We ran r2SCAN on W2Mn in P4/nmm and found that its density is 15.56 g/cm³, its cohesive energy is 6.27 eV/atom and its states at Fermi level is 0.84 per eV per atom.
We ran r2SCAN on a (10-13) slab of TiTaB$_{4}$ in P6/mmm and found that its work function is 4.2 eV.
We ran r2SCAN+U on MnFeF5 in Cmcm and found that its volume is 13 Å³/atom.
We ran LDA on Y2Mn3Ni in R-3m and found that its energy of formation is 0.0 eV/atom.
We ran HSE06 on Ca$_{2}$PtIrF$_{8}$ in C2/m and found that its energy of formation is -2.6 eV/atom.
When Co5Ni in P-62m is calculated with r2SCAN, the bulk modulus is 229 GPa.
When MgZn$_{2}$Be$_{2}$Te$_{5}$ in P3m1 is calculated with r2SCAN+rVV10, the energy of formation is -0.5 eV/atom.
When chalcopyrite MgSnAs$_{2}$ in I-42d is calculated with r2SCAN+rVV10, the volume is 27 Å³/atom.
We ran r2SCAN+rVV10 on As$_{2}$TeS$_{2}$ in P2$_{1}$/c and found that its density is 4.26 g/cm³, its energy above competing phases is 44 meV/atom and its cohesive energy is 3.04 eV/atom.
We ran r2SCAN+U on CuPdO$_{2}$ in I4$_{1}$/amd and found that its density is 7.18 g/cm³.
When Ag$_{2}$HfGeO$_{5}$ in Pna2$_{1}$ is calculated with r2SCAN, the energy of formation is -1.9 eV/atom.
When Ge$_{2}$N in P1 is calculated with r2SCAN, the net moment is 0.0 μB/atom.
When the (103) surface of CuMg2AlTe4 in I-4 is calculated with r2SCAN, the surface energy is 0.5 J/m2.
We ran r2SCAN+rVV10 on InC$_{2}$ in Immm and found that its volume is 17 Å³/atom.
We ran r2SCAN on Al$_{2}$RhO$_{5}$ in Cmcm and found that its net moment is 0.0 μB/atom.
We ran r2SCAN on Cs$_{5}$KAsI$_{3}$ in P2$_{1}$/m and found that its volume is 54 Å³/atom.
When BaGa$_{5}$Si$_{3}$ in C2/m is calculated with r2SCAN, the net moment is 0.0 μB/atom.
When La$_{2}$MnIrN$_{4}$ in P4/mmm is calculated with r2SCAN, the volume is 14 Å³/atom.
We ran r2SCAN+rVV10 on Zr$_{5}$O$_{2}$N$_{4}$I$_{4}$ in P-3m1 and found that its density is 6.14 g/cm³, its energy above competing phases is 44 meV/atom and its cohesive energy is 6.09 eV/atom.
We ran r2SCAN on MgInZrN3 in Pm and found that its density is 5.88 g/cm³, its energy above competing phases is 93 meV/atom and its cohesive energy is 5.04 eV/atom.
When BaTi$_{2}$Se$_{5}$ in R3m is calculated with r2SCAN, the net moment is 0.0 μB/atom.
When Ga$_{2}$RuO$_{5}$ in P2/m is calculated with r2SCAN, the largest atomic moment is 0.80 μB, the magnetisation is 0.00 T and the size of the spin polarisation at Fermi level is 23 %.
We ran r2SCAN+rVV10 on Ca$_{2}$RuO$_{5}$ in P2$_{1}$/c and found that its volume is 12 Å³/atom.
We ran r2SCAN on Ba$_{2}$SrFeN$_{3}$ in C2/m and found that its net moment is 0.0 μB/atom.
We ran r2SCAN on LaCe2YO6 in P3m1 and found that its bulk modulus is 129 GPa.
When ScIrSbTe5 in C2/m is calculated with r2SCAN+rVV10, the energy of formation is -0.5 eV/atom.
We ran diffusion Monte Carlo on cohesion (with LDA's fixed nodes) on Ba(BF$_{4}$)$_{2}$ in Fddd and found that its cohesive energy by diffusion Monte Carlo is 5.40 eV per atom.
When CdI2-type SiS2 in P-3m1 is calculated with r2SCAN+rVV10, the bulk modulus is 46 GPa.
We ran spin-polarised G0W0 from HSE06 (with r2SCAN+U's spin-orbit coupling added) on CuZnMnGaO4 in I-4 (start: HSE06) and found that its band gap by G0W0 from HSE06 with spin-orbit coupling is 1.02 eV, its splitting of the conduction edge between the spins by G0W0 from HSE06 with spin-orbit coupling is 0.35 eV and its margin from the conduction edge up to the lowest empty d level by G0W0 from HSE06 with spin-orbit coupling is 4.10 eV.
We ran HSE06+D3 on NiScAlS4 in P2/c and found that its theoretical least direct gap is 2.24 eV and its density is 3.58 g/cm³.
When MnO in P-6m2 is calculated with r2SCAN+U, the density is 3.42 g/cm³ and the energy above competing phases is 362 meV/atom. Experiment gives MnO (Fm-3m) a density of 5.4 g/cm³ (298 K).
When MgCo$_{2}$Si$_{4}$O$_{10}$F$_{2}$ in P-1 is calculated with r2SCAN+U+rVV10, the bulk modulus is 66 GPa.